Calculations on GeSnC2 (space group R3m, #160) with WC (remark: doubtful: it includes the strain energy of another functional's geometry) yield a formation energy per atom of 0.73 eV per atom. Calculations on PdSi (space group Pmmn, #59) with r2SCAN+rVV10 (remark: doubtful: it includes the strain energy of another functional's geometry) yield a formation energy per atom of -0.47 eV per atom. In the lab, PdSi (Pnma) shows a formation enthalpy of -57.7 kJ/mol (298 K).